DFT results

| crystal | symmetry | system | theory | surface energy per unit area [J/m2] |
|---|---|---|---|---|
| Th2C | R-3m | (0001) surface | r²SCAN | 0.73 |
| Ga8Sb7P(311) surface | F-43m | - | r²SCAN | 0.61 |
| L10 iron platinum(102) surface | P4/mmm | - | r²SCAN | 2.23 |
| rubidium trisulfide(112) surface | Cmc2_1 | - | r2SCAN+rVV10 | 0.32 |
| CaPt4Si2(201) surface | P4_2/mnm | - | r²SCAN | 1.37 |
| Rb2TeS4 | C2/m | (100) surface | r2SCAN+rVV10 | 0.31 |
| α-gallium(III) oxide(0001) surface | R-3c | - | r²SCAN | 1.23 |
| K2ZrGe2O7 | C2/c | (113) surface | r²SCAN | 1.09 |
| Te2Br2Cl2(001) surface | P1 | - | r2SCAN+rVV10 | 0.11 |
| Mg3BN3 | P4/mmm | (110) surface | r²SCAN | 0.82 |
| ScCuAl(100) surface | Amm2 | - | r²SCAN | 1.54 |
| ScZr2N3(10-13) surface | P-3m1 | - | r²SCAN | 1.97 |
| Ti2ReB2(301) surface | P4/mbm | - | r²SCAN | 3.64 |
| ZnHfO3(10-14) surface | R-3c | - | r²SCAN | 1.38 |
| Ba3CrN3 | P63/m | (11-22) surface, no spin | r²SCAN | 0.63 |
| Ti3Ge(110) surface | I-4 | - | r²SCAN | 1.77 |